[r2SCAN+U] NiFe2TcO6 in Pc: formation energy from the elements = -1.58 eV atom⁻¹
[r2SCAN] Ba₂LaReO₆ in P-1, #2: formation energy from the elements = -2.82 eV atom⁻¹